rhombohedral CdSnO₃ by revTPSS (remark: doubtful: it includes the strain energy of another functional's geometry) → energy relative to the R3m phase -247.7 meV per atom
TiNbRu₂ in P4/mmm, tetragonal by DFT (PBE) → average volume per atom 15.3 Å³/atom